Computed values

Formula & Symmetry & Theory & Result \\
\hline
Ba2ZnIn3Ga4 & P-4m2 & DFT-r2SCAN & volume per atom 25.2 Å³ per atom \\
Ag4ZnAl3 & I4/mmm & DFT-r2SCAN & Bader volume averaged over Ag sites 19.3 Å³; Bader volume averaged over Zn sites 14.4 Å³; Bader volume averaged over Al sites 12.4 Å³ \\
Ba2VN3 & Cmcm & r²SCAN shifted to the HSE06 gap & theoretical blueshift of the absorption onset from the bandgap 0.36 eV; lowest photon energy with direct absorption coefficient α_dir ≥ 10 μm⁻¹ 2.82 eV; absorption coefficient at 589 nm from direct transitions 0.27 per μm; maximum theoretical PV efficiency for a 0.5-micrometer-thick absorber (direct absorption only) 16.7 % \\
BaAg4In & F-43m & DFT-r2SCAN & imaginary part of the interband dielectric function at 3 eV 6.8; imaginary part of the interband dielectric function at 5 eV 2.9 \\